First-principles data

crystal, space group, functional, enthalpy of formation [eV/atom]
RaSrCaMoO6, "F-43m, cubic", r²SCAN, -2.87
strontium gallium germanide (Sr2Ga3Ge4), "Cmce, orthorhombic", r²SCAN, -0.32
Cs3Na2I3Cl2, I4/mmm, r2SCAN+rVV10, -1.87
LaGdH2Cl4, "P-6m2, hexagonal", r2SCAN+rVV10, -2.11
GeTeSe, "C2/m, monoclinic", r2SCAN+rVV10, -0.11
Lu5Si3C, "P6_3/mcm, hexagonal", r²SCAN, -0.72
Ba-Pt-Sn compound BaPt4Sn4, "P4_2/n, tetragonal", r²SCAN, -0.68
In-Ga compound In8Ga, "I4/mmm, tetragonal", r²SCAN, 0.03
Nb-Pd compound Nb2Pd3, "I4/mmm, tetragonal", r²SCAN, -0.32
K3As2Te4, "C2/c, monoclinic", r2SCAN+rVV10, -0.63
ordered Ta0.5Nb0.5Au, "Cmm2, orthorhombic", r²SCAN, -0.12
indium bromide (In4Br7), "R-3m, rhombohedral", r2SCAN+rVV10, -0.85